Q: What does PBEsol give for MgB2SeS3 (Cm) (+2.25% biaxial strain in the (100) plane, other dimensions held)?
A: The energy relative to the unstrained cell is 6.462 meV/atom and the mean in-plane stress, positive in tension is 2.530 GPa.